[HISS] interstitial gallium near the interface between amorphous Al₂O₃ and the underlying amorphous InGa₃Zn₂O₈, 5.2 Å from interface 2 in a-Al₂O₃, bonded to 4 O for q = +3 and to 1 O for q = +1 (remark: one site in one model; shallow levels aren't counted): stable charge state across the a-InGa₃Zn₂O₈ band gap = 3 e